- titanium carbide (Fm-3m), randomly distributed Si_Ti substitutional defects, 12.0 per 100 lattice sites, or 24% of the Ti sites: PBEsol d_min(Si–Si) 2.96 Å, smallest separation between any silicon atom and its nearest titanium neighbour 2.93 Å, smallest separation between any silicon atom and its nearest carbon neighbour 1.99 Å, d_min(Ti–Ti) 2.94 Å, smallest separation between any titanium atom and its nearest carbon neighbour 2.09 Å, d_min(C–C) 2.78 Å
- palladium silicide (P-62m), randomly distributed Si_Pd substitutional defects, 3.2 per 100 lattice sites, or 5% of the Pd sites: PBEsol (remark: a cell changed shape, which a film might not allow) d_min(Si–Si) 2.35 Å, smallest separation between any silicon atom and its nearest palladium neighbour 2.32 Å, d_min(Pd–Pd) 2.72 Å
- Ta (Im-3m), randomly placed Si atoms on Ta sites, 6.0 per 100 lattice sites: PBEsol d_min(Si–Si) 3.08 Å, smallest separation between any silicon atom and its nearest tantalum neighbour 2.65 Å, d_min(Ta–Ta) 2.71 Å
- pentatitanium trisilicide (P63/mcm), randomly distributed Ti_Si substitutional defects, 6.2 per 100 lattice sites, or 17% of the Si sites: PBEsol d_min(Si–Si) 2.75 Å, smallest separation between any silicon atom and its nearest titanium neighbour 2.50 Å, d_min(Ti–Ti) 2.47 Å
- non-crystalline YSi, melt-quenched: PBEsol (remark: a learned potential made the glass) minimum Si–Si nearest-neighbour separation 2.26 Å, min. Si-to-Y NN distance 2.65 Å, minimum Y–Y nearest-neighbour separation 3.00 Å
- rhodium silicide (Pnma), randomly distributed Rh_Si substitutional defects, 6.0 per 100 lattice sites, or 12% of the Si sites: PBEsol (remark: many defects may have changed form on relaxing; a cell changed shape, which a film might not allow) d_min(Si–Si) 2.58 Å, smallest separation between any silicon atom and its nearest rhodium neighbour 2.25 Å, d_min(Rh–Rh) 2.43 Å
- tantalum nitride (P-6m2), randomly distributed Si_Ta substitutional defects, 2.9 per 100 lattice sites, or 6% of the Ta sites: PBEsol d_min(Si–Si) 3.67 Å, smallest separation between any silicon atom and its nearest tantalum neighbour 2.63 Å, smallest separation between any silicon atom and its nearest nitrogen neighbour 1.89 Å, d_min(Ta–Ta) 2.81 Å, smallest separation between any tantalum atom and its nearest nitrogen neighbour 2.12 Å, d_min(N–N) 2.74 Å